TiHfGe [I4/mmm]; DFT-r2SCAN; bulk modulus 138 GPa
CaAu4Al2 [I4/mmm]; DFT-r2SCAN; bulk modulus 115 GPa
Li2GeO3 (lithium metagermanate) [Cmc21]; DFT-r2SCAN; bulk modulus 76 GPa
Ir8Fe [I4/mmm]; DFT-r2SCAN; bulk modulus 344 GPa
CuRhFe [P4/nmm]; DFT-r2SCAN; bulk modulus 192 GPa
InZn3Sc2 [Fmmm]; DFT-r2SCAN; bulk modulus 82 GPa
Sn3PtLa4 [Pmm2]; DFT-r2SCAN; bulk modulus 61 GPa
CrFeAl2 [Fm-3m]; DFT-r2SCAN; bulk modulus 127 GPa